DFT results

RbLiSO4 (lithium rubidium sulfate) (F-43m) by DFT (PBEsol) (remark: without LO-TO splitting) => top zone-centre optical mode 1117 cm^-1